DFT results

[TM] tetragonal ordered Sn₀.₂₅Ge₀.₁₂₅Si₀.₆₂₅ (P4̄2m, no. 111) (remark: doubtful): electron effective mass = 0.14 m_e
[GGA-PBEsol] tetragonal ordered Mg₀.₄Hg₀.₄Zn₀.₂S (I4̄m2, no. 119): volume = 22.9 Å³/atom
[r²SCAN] rhombohedral CsRb₂PF₆ (R3, no. 146): lowest optical phonon at the zone centre (negative if imaginary) = 52.17 cm⁻¹
[HSE] cubic NaRa₂O₆Cl (Fm3̄m, no. 225): formation energy = -1.11 eV/atom
[SevenNet-0 (machine-learned potential)] cubic ZrMnCoGe (F4̄3m, no. 216), -3% (001) biaxial strain: energy relative to the unstrained cell = -3.473 meV/atom, mean in-plane stress, positive in tension = 1.387 GPa
[r²SCAN] Y2Sb (P4/nmm): calculated band gap = 0.00 eV
[HISS] tetragonal Sc₄BiSb₃S₄ (I4mm, no. 107): calculated band gap = 0.00 eV
[RS-DDH+SOC] orthorhombic Ag₂ScF₅ (Immm, no. 71), at 6 GPa: calculated band gap = 5.05 eV
[GGA-PBEsol] monoclinic K₃Sc₃Se₂STe₃ (Cm, no. 8): mean electronic relative permittivity = 7.990, long-wavelength refractive index (mean over directions) = 2.827
[DFT-LDA] triclinic ScBi₂SbS₆ (P1, no. 1), +2.4% strain along [001], no Poisson relaxation: calculated band gap = 1.55 eV
[optB88-vdW] monoclinic RhClIBr (C2, no. 5) (remark: doubtful): hole mass (harmonic mean over directions) = 2.972 m_e
[r²SCAN+D4] BaSr4O5 (C2/m) (remark: doubtful: it includes the strain energy of another functional's geometry): formation energy = -2.96 eV/atom
[HSE] trigonal Ga₂AlAsSb₂ (P3m1, no. 156), uniaxial [0001] strain of +1.5% (remark: without LO-TO splitting): highest zone-center phonon = 330 cm-1
[MS2] orthorhombic W₂Nb (Cmcm, no. 63), +1.2% (100) biaxial strain: calculated band gap = 0.00 eV
[GGA-PBEsol] monoclinic ordered Hg₀.₅Zn₀.₅Se₀.₇₅Te₀.₂₅ (Cm, no. 8), +2.4% (001) biaxial strain: lowest optical phonon at the zone centre (negative if imaginary) = 25.38 cm⁻¹
[MACE-MPA-0 (machine-learned potential)] cubic MgAgPtZn (F4̄3m, no. 216) (remark: without LO-TO splitting): highest zone-center phonon = 244 cm-1